Relaxed structures from a DFT study of C on Si's site at the C core of the basal 90° Shockley partial in SiC (P63mc)

They can include metastable forms and reference structures, such as a clean host or a free molecule. Learned potentials proposed many of the starting structures, and made any amorphous part.

The defect in the dipole's cell (C449Si447), relaxed in r2SCAN:
896
Lattice="19.5304 -20.1947 -1.4829 17.7455 20.1947 1.5496 0 0 12.3107" pbc="T T T"
C 7.014 -2.974 -0.082
Si 5.337 -2.25 -0.104
C 19.111 -17.969 -0.036
Si 20.911 -17.345 -0.035
C 20.988 -15.451 -0.012
C 15.691 -15.425 -0.016
Si 17.465 -14.802 -0.01
Si 22.781 -14.828 -0.004
C 17.5 -12.908 0.012
C 22.816 -12.922 0.022
Si 15.737 -12.276 0.014
Si 21.043 -12.287 0.02
Si 26.394 -12.328 0.047
C 10.429 -10.415 0.024
C 15.736 -10.396 0.033
C 21.053 -10.391 0.04
Si 13.963 -9.778 0.033
Si 19.273 -9.76 0.041
Si 24.622 -9.753 0.049
C 8.648 -7.949 0.006
Si 10.42 -7.354 0.038
C 31.813 -5.319 0.026
Si 6.936 -4.848 -0.032
Si 28.18 -4.577 0.036
C 33.738 -2.812 -0.009
C 28.17 -2.603 0.001
Si 31.97 -2.151 -0.024
C 26.403 -10.406 0.051
C 13.94 -7.898 0.052
C 19.25 -7.863 0.061
C 24.617 -7.834 0.065
C 29.973 -7.83 0.051
Si 15.695 -7.257 0.061
Si 21.022 -7.231 0.067
Si 26.4 -7.181 0.066
C 10.412 -5.504 0.062
C 15.642 -5.372 0.087
C 20.967 -5.339 0.089
C 26.384 -5.258 0.081
Si 12.138 -4.814 0.087
Si 17.39 -4.726 0.092
Si 22.736 -4.694 0.096
C 12.084 -2.928 0.136
C 17.272 -2.833 0.117
C 22.618 -2.8 0.126
Si 15.476 -2.215 0.128
Si 20.789 -2.187 0.121
Si 26.224 -2.076 0.132
C 20.571 -0.303 0.14
Si 18.764 0.323 0.131
Si 10.325 -2.392 0.163
C 15.243 -0.33 0.157
Si 13.41 0.282 0.207
Si 24.044 0.369 0.196
C 25.84 -0.221 0.301
C 9.901 -0.548 0.466
C 8.321 -0.55 1.098
C 29.623 -0.196 1.302
C 4.444 -2.869 1.449
Si 7.893 -2.384 1.443
C 2.944 -0.315 1.411
Si 4.778 0.298 1.367
Si 31.414 0.385 1.423
C 4.973 2.186 1.44
Si 18.25 -17.333 1.504
C 23.663 -15.472 1.53
C 18.331 -15.441 1.525
Si 14.834 -14.777 1.527
Si 20.113 -14.812 1.53
C 14.857 -12.894 1.549
Si 7.767 -7.348 1.538
C 7.781 -5.492 1.521
C 31 -2.76 1.528
Si 2.72 -2.21 1.45
Si 34.673 -2.186 1.523
Si 29.21 -2.052 1.499
C 34.885 -0.291 1.486
Si 36.69 0.334 1.498
C 31.589 2.274 1.497
Si 6.83 2.777 1.452
Si 33.363 2.881 1.51
Si 28.166 3.02 1.525
C 6.824 4.676 1.492
C 28.179 4.868 1.54
Si 29.949 5.451 1.538
Si 10.429 10.432 1.544
C 15.801 12.309 1.529
C 21.101 12.285 1.533
Si 17.585 12.932 1.527
Si 22.872 12.889 1.535
Si 12.242 12.972 1.528
C 17.646 14.825 1.505
C 22.91 14.767 1.511
Si 14.1 15.484 1.502
Si 19.438 15.453 1.5
C 19.559 17.351 1.469
Si 17.815 17.996 1.469
C 25.489 -12.952 1.576
C 20.153 -12.913 1.554
Si 13.092 -12.271 1.551
Si 18.384 -12.283 1.555
Si 23.714 -12.298 1.566
C 13.088 -10.405 1.568
C 18.389 -10.394 1.575
C 23.727 -10.392 1.583
Si 11.313 -9.805 1.566
Si 16.613 -9.764 1.576
Si 21.943 -9.756 1.583
Si 27.293 -9.754 1.593
C 11.301 -7.943 1.577
C 16.587 -7.874 1.597
C 21.928 -7.852 1.602
C 27.297 -7.824 1.601
Si 13.053 -7.295 1.593
Si 18.351 -7.242 1.603
Si 23.708 -7.212 1.607
Si 29.08 -7.175 1.589
C 13.017 -5.421 1.621
C 18.293 -5.354 1.626
C 23.665 -5.312 1.628
C 29.093 -5.239 1.576
Si 9.543 -4.913 1.601
Si 14.749 -4.748 1.631
Si 20.052 -4.713 1.632
Si 30.925 -4.662 1.562
Si 25.445 -4.647 1.631
C 21.245 2.229 1.647
C 26.43 2.389 1.638
Si 17.695 2.838 1.641
Si 22.984 2.876 1.646
C 12.236 4.673 1.603
C 17.611 4.726 1.612
C 22.919 4.761 1.611
Si 8.636 5.24 1.569
Si 14.018 5.331 1.605
Si 19.376 5.365 1.608
Si 24.662 5.431 1.596
C 8.644 7.19 1.565
C 13.989 7.238 1.58
C 19.338 7.258 1.584
C 24.642 7.301 1.578
C 29.954 7.32 1.558
Si 12.199 7.852 1.571
Si 17.557 7.879 1.579
Si 22.868 7.895 1.579
Si 28.18 7.922 1.562
C 12.204 9.769 1.552
C 17.55 9.771 1.557
C 22.856 9.767 1.563
Si 15.776 10.407 1.551
Si 21.089 10.398 1.556
Si 26.397 10.382 1.566
C 9.559 -3.082 1.665
C 14.645 -2.853 1.664
C 19.93 -2.82 1.657
C 25.35 -2.747 1.669
Si 12.859 -2.249 1.686
Si 18.121 -2.2 1.657
Si 23.484 -2.157 1.669
C 17.914 -0.315 1.671
C 23.216 -0.279 1.721
Si 16.099 0.311 1.684
Si 21.414 0.338 1.683
C 15.93 2.204 1.652
Si 12.265 2.78 1.681
C 12.556 -0.361 1.773
C 10.388 2.16 1.816
Si 10.663 0.219 1.933
Si 26.622 0.543 1.883
Si 7.557 0.241 2.747
Si 28.833 0.547 2.805
C 5.65 -0.339 2.873
C 19.111 -17.969 3.04
Si 20.911 -17.345 3.039
Si 6.936 -4.851 3.045
C 7.017 -2.978 2.993
Si 5.346 -2.242 2.973
C 32.24 -0.263 2.976
Si 2.083 0.323 2.957
Si 34.04 0.349 3.02
C 2.254 2.214 2.98
C 7.866 2.169 2.978
C 34.21 2.239 3.046
C 29.009 2.394 3.042
Si 4.074 2.826 2.976
Si 30.769 2.943 3.043
Si 5.935 5.328 3.034
C 14.977 14.84 3.044
C 20.292 14.81 3.044
Si 22.074 15.426 3.042
Si 16.78 15.465 3.039
C 16.899 17.363 3.013
C 20.988 -15.451 3.065
C 15.691 -15.425 3.062
Si 17.465 -14.802 3.068
Si 22.781 -14.828 3.072
C 17.5 -12.908 3.09
C 22.816 -12.922 3.099
Si 15.737 -12.276 3.091
Si 21.043 -12.287 3.098
Si 26.396 -12.33 3.119
C 10.429 -10.415 3.102
C 15.736 -10.396 3.111
C 21.053 -10.391 3.117
C 26.403 -10.407 3.128
Si 13.963 -9.778 3.111
Si 19.273 -9.76 3.118
Si 24.622 -9.753 3.126
C 8.648 -7.95 3.083
C 13.94 -7.898 3.13
C 19.25 -7.863 3.139
C 24.617 -7.835 3.142
C 29.973 -7.83 3.128
Si 10.42 -7.354 3.116
Si 15.695 -7.256 3.139
Si 21.022 -7.231 3.144
Si 26.4 -7.181 3.143
C 10.411 -5.505 3.14
C 31.813 -5.319 3.104
Si 28.18 -4.577 3.113
C 33.738 -2.812 3.068
C 28.17 -2.603 3.078
Si 31.97 -2.151 3.053
C 9.564 2.725 3.101
C 9.536 4.437 3.112
C 14.933 4.712 3.149
C 25.544 4.832 3.136
C 30.813 4.816 3.071
Si 11.308 5.251 3.133
Si 16.707 5.354 3.145
Si 22.028 5.382 3.146
Si 27.3 5.466 3.09
C 11.297 7.191 3.11
C 16.67 7.252 3.121
C 21.994 7.268 3.122
C 27.295 7.327 3.1
Si 9.531 7.854 3.093
Si 14.883 7.872 3.115
Si 20.218 7.884 3.119
Si 25.519 7.913 3.113
C 9.537 9.779 3.082
C 14.882 9.771 3.093
C 20.207 9.768 3.098
C 25.511 9.774 3.106
Si 13.104 10.412 3.086
Si 18.438 10.404 3.092
Si 23.738 10.387 3.099
C 13.127 12.325 3.069
C 18.459 12.3 3.069
C 23.74 12.261 3.079
Si 14.92 12.943 3.065
Si 20.236 12.92 3.068
C 15.642 -5.372 3.164
C 20.967 -5.339 3.166
C 26.384 -5.259 3.158
Si 12.138 -4.816 3.163
Si 17.39 -4.726 3.17
Si 22.736 -4.694 3.173
C 12.08 -2.931 3.212
C 17.273 -2.833 3.194
C 22.618 -2.8 3.204
Si 10.318 -2.409 3.235
Si 15.476 -2.215 3.204
Si 20.79 -2.187 3.198
Si 26.224 -2.076 3.21
C 15.247 -0.33 3.232
C 20.572 -0.303 3.218
Si 18.764 0.324 3.208
C 13.243 2.178 3.2
C 18.6 2.216 3.184
C 23.865 2.26 3.191
Si 15.014 2.821 3.185
Si 20.352 2.851 3.181
Si 25.568 2.97 3.175
C 20.273 4.738 3.152
Si 13.419 0.287 3.277
Si 24.044 0.369 3.274
C 25.84 -0.221 3.379
C 9.88 -0.585 3.531
C 8.308 -0.562 4.186
C 29.623 -0.196 4.379
Si 4.776 0.298 4.436
C 4.444 -2.871 4.522
Si 7.889 -2.392 4.521
Si 2.72 -2.211 4.526
C 2.943 -0.315 4.485
Si 31.414 0.385 4.501
C 4.975 2.186 4.493
Si 6.835 2.775 4.503
C 19.559 17.351 4.545
Si 17.815 17.996 4.546
C 18.014 19.893 4.519
Si 18.25 -17.333 4.581
C 23.664 -15.472 4.605
C 18.331 -15.441 4.603
Si 14.834 -14.777 4.604
Si 20.114 -14.813 4.607
C 14.857 -12.894 4.627
C 20.153 -12.913 4.632
Si 13.092 -12.271 4.628
Si 18.384 -12.283 4.633
Si 23.716 -12.297 4.643
C 13.088 -10.405 4.646
Si 11.313 -9.805 4.644
Si 7.767 -7.349 4.616
C 7.78 -5.493 4.599
Si 30.925 -4.662 4.64
C 31 -2.76 4.606
Si 34.673 -2.186 4.6
Si 29.21 -2.052 4.577
C 34.885 -0.291 4.564
Si 36.689 0.334 4.575
C 10.42 2.153 4.58
C 31.589 2.274 4.574
Si 33.363 2.881 4.587
Si 28.166 3.02 4.602
C 6.825 4.674 4.571
C 28.179 4.868 4.618
Si 8.639 5.232 4.622
Si 29.949 5.451 4.616
C 8.646 7.185 4.618
C 29.954 7.32 4.636
Si 12.199 7.851 4.645
Si 28.18 7.922 4.64
C 12.204 9.769 4.625
C 17.55 9.771 4.634
C 22.856 9.767 4.64
Si 10.429 10.431 4.619
Si 15.776 10.407 4.628
Si 21.089 10.397 4.634
Si 26.397 10.381 4.644
C 15.801 12.309 4.607
C 21.101 12.284 4.611
Si 17.585 12.932 4.604
Si 22.872 12.888 4.613
Si 12.242 12.971 4.605
C 17.647 14.825 4.582
C 22.911 14.765 4.588
Si 14.1 15.484 4.579
Si 19.438 15.454 4.577
C 25.492 -12.948 4.653
C 18.389 -10.394 4.653
C 23.727 -10.391 4.661
Si 16.613 -9.764 4.654
Si 21.943 -9.756 4.66
Si 27.292 -9.753 4.67
C 11.301 -7.943 4.655
C 16.587 -7.874 4.674
C 21.928 -7.851 4.68
C 27.296 -7.823 4.678
Si 13.053 -7.295 4.671
Si 18.351 -7.242 4.681
Si 23.707 -7.211 4.684
Si 29.08 -7.174 4.666
C 13.017 -5.421 4.698
C 18.293 -5.354 4.704
C 23.665 -5.312 4.705
C 29.093 -5.238 4.654
Si 9.542 -4.916 4.681
Si 14.749 -4.748 4.708
Si 20.052 -4.713 4.71
Si 25.445 -4.647 4.708
C 9.556 -3.087 4.745
C 14.645 -2.854 4.74
C 19.93 -2.82 4.734
C 25.35 -2.747 4.746
Si 18.121 -2.2 4.735
Si 23.484 -2.157 4.747
C 17.914 -0.315 4.749
C 15.931 2.204 4.728
C 21.245 2.23 4.725
C 26.43 2.389 4.716
Si 12.268 2.78 4.694
Si 17.695 2.838 4.719
Si 22.984 2.876 4.724
C 12.237 4.674 4.681
C 17.611 4.726 4.69
C 22.919 4.761 4.689
Si 14.018 5.332 4.68
Si 19.376 5.365 4.686
Si 24.662 5.431 4.674
C 13.99 7.238 4.655
C 19.338 7.258 4.661
C 24.642 7.301 4.655
Si 17.557 7.879 4.656
Si 22.868 7.895 4.657
Si 12.859 -2.25 4.759
C 12.56 -0.362 4.837
C 23.216 -0.279 4.799
Si 16.099 0.311 4.761
Si 21.414 0.338 4.761
Si 10.675 0.22 4.939
Si 26.622 0.543 4.961
Si 7.492 0.209 5.827
Si 28.834 0.547 5.883
C 5.623 -0.358 5.952
Si 2.082 0.322 6.032
C 7.687 2.105 6.047
Si 4.077 2.826 6.045
C 19.111 -17.97 6.117
Si 20.911 -17.346 6.116
C 20.988 -15.452 6.142
C 15.691 -15.425 6.139
Si 17.465 -14.802 6.145
Si 22.781 -14.828 6.149
Si 6.936 -4.851 6.124
C 7.012 -2.978 6.073
C 33.738 -2.812 6.146
Si 5.335 -2.251 6.052
Si 31.97 -2.151 6.131
C 32.24 -0.264 6.053
Si 34.04 0.349 6.097
C 2.256 2.213 6.053
C 34.21 2.239 6.124
C 29.009 2.394 6.119
Si 30.769 2.943 6.121
C 30.813 4.816 6.149
Si 5.936 5.331 6.11
C 13.126 12.325 6.145
C 18.458 12.3 6.147
Si 14.92 12.943 6.142
Si 20.235 12.92 6.145
C 14.977 14.84 6.121
C 20.292 14.809 6.121
Si 22.073 15.426 6.117
Si 16.78 15.465 6.117
C 16.899 17.363 6.09
C 17.5 -12.908 6.168
C 22.817 -12.923 6.176
Si 15.737 -12.276 6.169
Si 21.044 -12.287 6.175
Si 26.39 -12.316 6.199
C 10.429 -10.415 6.179
C 15.736 -10.396 6.188
C 21.053 -10.391 6.195
C 26.399 -10.399 6.206
Si 13.963 -9.778 6.189
Si 19.273 -9.76 6.196
Si 24.62 -9.749 6.204
C 8.648 -7.95 6.161
C 13.94 -7.899 6.207
C 19.25 -7.863 6.216
C 24.616 -7.832 6.22
C 29.972 -7.829 6.205
Si 10.42 -7.354 6.194
Si 15.695 -7.257 6.216
Si 21.022 -7.231 6.222
Si 26.399 -7.18 6.221
C 10.412 -5.505 6.218
C 15.642 -5.373 6.241
C 20.967 -5.339 6.244
C 26.384 -5.258 6.236
C 31.814 -5.319 6.181
Si 12.137 -4.814 6.24
Si 17.39 -4.726 6.247
Si 28.18 -4.577 6.191
C 28.17 -2.603 6.156
Si 9.528 2.702 6.166
C 9.527 4.624 6.196
C 14.93 4.71 6.226
C 20.272 4.737 6.229
C 25.544 4.832 6.214
Si 11.319 5.293 6.21
Si 16.705 5.352 6.223
Si 22.028 5.381 6.224
Si 27.3 5.466 6.168
C 11.311 7.214 6.189
C 16.669 7.251 6.198
C 21.994 7.268 6.2
C 27.294 7.327 6.177
Si 9.531 7.85 6.165
Si 14.882 7.872 6.192
Si 20.218 7.883 6.197
Si 25.519 7.913 6.19
C 9.535 9.778 6.157
C 14.881 9.771 6.17
C 20.207 9.768 6.176
C 25.511 9.774 6.184
Si 13.103 10.412 6.162
Si 18.438 10.404 6.17
Si 23.738 10.387 6.176
C 23.739 12.26 6.157
Si 22.736 -4.693 6.251
C 12.081 -2.927 6.288
C 17.272 -2.833 6.271
C 22.618 -2.8 6.281
Si 10.319 -2.396 6.307
Si 15.476 -2.215 6.281
Si 20.789 -2.187 6.276
Si 26.224 -2.076 6.288
C 15.243 -0.33 6.307
C 20.571 -0.303 6.295
Si 18.764 0.323 6.286
C 13.213 2.173 6.262
C 18.599 2.216 6.262
C 23.864 2.26 6.269
Si 15 2.819 6.254
Si 20.352 2.851 6.259
Si 25.568 2.97 6.253
Si 13.411 0.283 6.35
Si 24.044 0.369 6.352
C 25.839 -0.22 6.457
C 9.89 -0.558 6.599
C 8.308 -0.552 7.258
C 29.623 -0.196 7.457
Si 4.763 0.294 7.518
C 4.44 -2.874 7.603
Si 7.891 -2.386 7.597
Si 2.716 -2.213 7.604
C 2.935 -0.317 7.565
C 34.885 -0.292 7.641
Si 31.414 0.385 7.578
C 4.945 2.184 7.583
Si 6.782 2.768 7.592
C 6.822 4.675 7.648
C 19.559 17.351 7.622
Si 17.815 17.996 7.623
C 18.014 19.892 7.595
Si 18.252 -17.333 7.66
C 23.66 -15.472 7.685
C 18.332 -15.442 7.681
Si 14.834 -14.777 7.682
Si 20.114 -14.813 7.685
C 14.857 -12.894 7.704
C 20.153 -12.914 7.709
C 25.49 -12.946 7.731
Si 13.092 -12.271 7.706
Si 18.385 -12.283 7.71
Si 23.714 -12.296 7.721
C 13.088 -10.405 7.723
C 18.389 -10.394 7.73
C 23.726 -10.39 7.738
Si 11.313 -9.805 7.722
Si 16.613 -9.764 7.731
Si 21.943 -9.755 7.738
Si 27.291 -9.749 7.749
C 11.301 -7.942 7.733
Si 7.768 -7.347 7.694
Si 13.053 -7.295 7.748
Si 29.08 -7.174 7.744
C 7.782 -5.491 7.677
C 29.093 -5.238 7.731
Si 30.925 -4.662 7.717
C 31.001 -2.76 7.683
Si 34.673 -2.186 7.678
Si 29.21 -2.052 7.654
Si 36.689 0.333 7.652
C 31.589 2.274 7.652
Si 33.364 2.881 7.665
Si 28.166 3.02 7.68
C 28.179 4.868 7.696
Si 8.626 5.285 7.713
Si 29.949 5.451 7.693
C 8.637 7.216 7.708
C 13.991 7.239 7.734
C 19.337 7.257 7.739
C 24.642 7.301 7.733
C 29.954 7.32 7.714
Si 12.203 7.862 7.724
Si 17.556 7.879 7.734
Si 22.868 7.895 7.735
Si 28.18 7.922 7.718
C 12.206 9.775 7.705
C 17.55 9.771 7.712
C 22.856 9.767 7.718
Si 10.428 10.432 7.696
Si 15.775 10.407 7.706
Si 21.088 10.397 7.711
Si 26.397 10.381 7.721
C 15.8 12.309 7.684
C 21.1 12.284 7.689
Si 17.585 12.932 7.682
Si 22.872 12.889 7.69
Si 12.242 12.971 7.682
C 17.646 14.825 7.66
C 22.91 14.765 7.666
Si 14.1 15.484 7.657
Si 19.438 15.453 7.655
C 16.587 -7.874 7.752
C 21.928 -7.851 7.757
C 27.296 -7.821 7.756
Si 18.351 -7.242 7.758
Si 23.707 -7.21 7.762
C 13.017 -5.421 7.775
C 18.293 -5.354 7.781
C 23.664 -5.311 7.783
Si 9.544 -4.91 7.757
Si 14.75 -4.75 7.785
Si 20.052 -4.713 7.787
Si 25.445 -4.647 7.786
C 9.56 -3.077 7.821
C 14.648 -2.857 7.818
C 19.93 -2.82 7.812
C 25.35 -2.747 7.824
Si 12.865 -2.256 7.838
Si 18.121 -2.2 7.812
Si 23.484 -2.157 7.825
C 17.912 -0.315 7.826
Si 16.096 0.31 7.838
Si 21.414 0.338 7.839
C 10.506 2.088 7.779
C 15.922 2.203 7.803
C 21.244 2.229 7.803
C 26.43 2.389 7.794
Si 12.294 2.772 7.798
Si 17.69 2.837 7.795
Si 22.983 2.876 7.802
C 12.234 4.673 7.759
C 17.61 4.726 7.767
C 22.919 4.761 7.767
Si 14.017 5.332 7.759
Si 19.375 5.364 7.763
Si 24.662 5.431 7.752
C 12.571 -0.375 7.92
C 23.215 -0.279 7.877
Si 10.703 0.192 8.042
Si 26.622 0.543 8.038
Si 7.493 0.21 8.903
C 5.622 -0.358 9.029
Si 28.834 0.547 8.961
C 7.014 -2.976 9.15
Si 5.335 -2.252 9.129
C 32.241 -0.264 9.131
Si 2.078 0.321 9.112
C 7.686 2.107 9.123
C 2.247 2.213 9.135
Si 4.061 2.826 9.13
C 19.111 -17.97 9.197
Si 20.911 -17.346 9.198
C 20.988 -15.452 9.221
C 15.691 -15.425 9.217
Si 17.465 -14.802 9.223
Si 22.78 -14.828 9.229
C 17.5 -12.908 9.245
Si 15.737 -12.276 9.246
C 8.648 -7.949 9.239
Si 6.936 -4.849 9.201
C 33.739 -2.812 9.224
C 28.17 -2.603 9.234
Si 31.97 -2.151 9.208
Si 34.04 0.349 9.175
C 34.211 2.239 9.201
C 29.009 2.394 9.197
Si 30.769 2.943 9.199
C 30.813 4.816 9.227
Si 5.932 5.332 9.188
Si 27.3 5.466 9.246
Si 9.53 7.864 9.248
C 9.536 9.786 9.237
C 14.881 9.772 9.248
Si 13.104 10.415 9.241
Si 18.437 10.403 9.247
C 13.126 12.327 9.224
C 18.458 12.299 9.225
C 23.74 12.261 9.234
Si 14.92 12.944 9.22
Si 20.235 12.919 9.223
C 14.977 14.84 9.199
C 20.291 14.808 9.199
Si 22.072 15.424 9.196
Si 16.78 15.465 9.194
C 16.899 17.363 9.168
C 22.817 -12.923 9.255
Si 21.043 -12.287 9.253
Si 26.39 -12.316 9.278
C 10.429 -10.414 9.257
C 15.736 -10.396 9.266
C 21.053 -10.391 9.273
C 26.399 -10.398 9.284
Si 13.963 -9.777 9.266
Si 19.273 -9.76 9.274
Si 24.62 -9.749 9.282
C 13.94 -7.898 9.285
C 19.25 -7.863 9.294
C 24.616 -7.832 9.298
C 29.972 -7.829 9.285
Si 10.42 -7.352 9.271
Si 15.695 -7.257 9.294
Si 21.022 -7.231 9.3
Si 26.399 -7.18 9.299
C 10.411 -5.502 9.296
C 15.643 -5.373 9.32
C 20.966 -5.339 9.322
C 26.384 -5.258 9.314
C 31.814 -5.319 9.259
Si 12.138 -4.815 9.319
Si 17.39 -4.726 9.325
Si 22.736 -4.693 9.329
Si 28.18 -4.577 9.269
C 17.274 -2.834 9.35
C 18.594 2.215 9.34
C 23.864 2.26 9.347
Si 9.54 2.695 9.29
Si 15.008 2.819 9.34
Si 20.349 2.851 9.336
Si 25.568 2.97 9.331
C 9.527 4.626 9.271
C 14.931 4.711 9.305
C 20.271 4.737 9.307
C 25.544 4.832 9.291
Si 11.319 5.297 9.288
Si 16.705 5.353 9.301
Si 22.027 5.381 9.301
C 11.31 7.219 9.265
C 16.669 7.251 9.276
C 21.994 7.267 9.278
C 27.294 7.327 9.255
Si 14.883 7.872 9.27
Si 20.218 7.883 9.274
Si 25.519 7.913 9.268
C 20.207 9.767 9.254
C 25.511 9.774 9.262
Si 23.738 10.387 9.254
C 12.083 -2.93 9.367
C 22.618 -2.799 9.359
Si 10.322 -2.399 9.391
Si 15.478 -2.217 9.359
Si 20.789 -2.187 9.354
Si 26.224 -2.076 9.366
C 15.248 -0.332 9.387
C 20.57 -0.303 9.373
Si 13.42 0.281 9.433
Si 18.761 0.323 9.364
Si 24.044 0.369 9.429
C 13.233 2.173 9.356
C 25.839 -0.22 9.534
C 9.897 -0.564 9.687
C 8.31 -0.553 10.335
C 29.623 -0.196 10.535
C 2.936 -0.317 10.643
Si 4.763 0.294 10.596
Si 18.25 -17.333 10.738
C 4.44 -2.874 10.68
Si 7.892 -2.386 10.676
Si 2.717 -2.213 10.682
Si 29.21 -2.052 10.732
C 34.885 -0.292 10.72
Si 36.689 0.333 10.732
Si 31.414 0.385 10.656
C 4.944 2.184 10.661
C 31.589 2.274 10.729
Si 6.78 2.77 10.67
Si 33.364 2.881 10.743
C 6.821 4.676 10.725
C 17.646 14.824 10.737
C 22.91 14.766 10.744
Si 14.101 15.484 10.735
Si 19.437 15.453 10.733
C 19.558 17.35 10.701
Si 17.814 17.996 10.701
C 18.011 19.892 10.674
C 23.663 -15.471 10.764
C 18.331 -15.441 10.759
Si 14.834 -14.777 10.76
Si 20.114 -14.813 10.764
C 14.857 -12.894 10.782
C 20.153 -12.913 10.787
C 25.491 -12.948 10.809
Si 13.092 -12.271 10.784
Si 18.384 -12.283 10.788
Si 23.715 -12.296 10.8
C 13.088 -10.404 10.801
C 18.389 -10.394 10.808
C 23.726 -10.391 10.816
Si 11.313 -9.805 10.799
Si 16.613 -9.764 10.809
Si 21.943 -9.755 10.816
Si 27.292 -9.752 10.827
C 11.302 -7.942 10.81
C 16.587 -7.874 10.83
C 21.928 -7.851 10.835
C 27.296 -7.822 10.834
Si 7.768 -7.347 10.772
Si 13.053 -7.295 10.826
Si 18.351 -7.242 10.836
Si 23.707 -7.211 10.84
Si 29.08 -7.174 10.822
C 7.782 -5.49 10.755
C 29.093 -5.238 10.809
Si 9.544 -4.909 10.837
Si 30.925 -4.662 10.795
C 31.001 -2.76 10.761
Si 34.673 -2.186 10.756
Si 28.166 3.02 10.758
C 12.233 4.673 10.837
C 17.609 4.726 10.845
C 22.919 4.761 10.844
C 28.179 4.868 10.773
Si 8.626 5.287 10.791
Si 14.016 5.332 10.837
Si 19.375 5.364 10.841
Si 24.662 5.431 10.829
Si 29.949 5.451 10.771
C 8.636 7.217 10.787
C 13.99 7.239 10.812
C 19.337 7.257 10.817
C 24.642 7.301 10.811
C 29.954 7.32 10.792
Si 12.203 7.862 10.802
Si 17.556 7.879 10.812
Si 22.868 7.895 10.812
Si 28.18 7.922 10.795
C 12.206 9.776 10.783
C 17.549 9.77 10.79
C 22.856 9.767 10.796
Si 10.428 10.433 10.777
Si 15.775 10.407 10.784
Si 21.089 10.397 10.789
Si 26.397 10.382 10.799
C 15.8 12.309 10.762
C 21.1 12.284 10.767
Si 17.585 12.931 10.76
Si 22.872 12.889 10.768
Si 12.242 12.972 10.761
C 13.018 -5.421 10.854
C 18.293 -5.354 10.86
C 23.665 -5.312 10.861
Si 14.751 -4.75 10.863
Si 20.052 -4.713 10.865
Si 25.445 -4.647 10.864
C 9.561 -3.076 10.904
C 14.649 -2.857 10.896
C 19.93 -2.82 10.89
C 25.35 -2.747 10.902
Si 12.866 -2.256 10.916
Si 18.12 -2.2 10.891
Si 23.484 -2.157 10.903
C 17.912 -0.315 10.905
Si 16.095 0.31 10.919
Si 21.414 0.338 10.916
C 10.505 2.089 10.909
C 15.921 2.203 10.889
C 21.244 2.229 10.88
C 26.43 2.389 10.871
Si 12.293 2.772 10.887
Si 17.689 2.837 10.877
Si 22.983 2.876 10.879
C 12.572 -0.375 11
C 23.215 -0.279 10.954
Si 10.704 0.193 11.131
Si 26.622 0.543 11.116
Si 7.495 0.213 11.98
Si 28.834 0.547 12.038
C 5.626 -0.357 12.106
C 32.24 -0.263 12.209
Si 2.083 0.322 12.192
C 7.685 2.109 12.197
C 2.256 2.213 12.217
Si 4.076 2.827 12.214
C 16.899 17.363 12.246
Si 34.04 0.349 12.253
C 34.21 2.239 12.279
C 29.009 2.394 12.274
Si 30.769 2.943 12.276
C 9.526 4.627 12.345
C 30.813 4.816 12.304
Si 5.935 5.331 12.266
Si 27.3 5.466 12.323
C 11.311 7.215 12.341
C 27.294 7.327 12.333
Si 9.531 7.852 12.331
Si 14.882 7.872 12.348
Si 25.519 7.913 12.346
C 9.535 9.779 12.318
C 14.881 9.771 12.326
C 20.207 9.768 12.331
C 25.511 9.774 12.339
Si 13.103 10.412 12.321
Si 18.438 10.404 12.325
Si 23.738 10.387 12.332
C 13.126 12.325 12.303
C 18.458 12.3 12.302
C 23.74 12.261 12.312
Si 14.92 12.943 12.298
Si 20.235 12.919 12.301
C 14.977 14.84 12.277
C 20.291 14.808 12.277
Si 22.072 15.424 12.274
Si 16.78 15.465 12.273
C 18.599 2.216 12.417
C 23.864 2.26 12.424
Si 9.525 2.703 12.411
Si 14.998 2.818 12.427
Si 20.352 2.851 12.414
Si 25.568 2.97 12.408
C 14.929 4.709 12.383
C 20.272 4.737 12.385
C 25.544 4.832 12.369
Si 11.318 5.294 12.365
Si 16.705 5.352 12.379
Si 22.028 5.382 12.379
C 16.668 7.251 12.354
C 21.994 7.268 12.355
Si 20.218 7.883 12.352
C 13.207 2.172 12.452
C 18.014 19.892 13.753
